DFT results

## migration of Sb atoms through the bulk ruthenium lattice
DFT-r2SCAN results
remark: this method missed its lab check
substitutional antimony energy relative to the most stable antimony state there: 0.00 eV
relative energy of the substitutional Sb–vacancy pair on Ru sites, referenced to the most stable Sb state there: 2.16 eV